{"formula": "RuCu3", "sg": "I4/mmm", "xc": "optPBE-vdW", "volume [A^3/atom]": 13}
{"formula": "TaRuCo", "sg": "P63/mmc", "xc": "PET-OMat-S (machine-learned potential)", "volume [A^3/atom]": 14}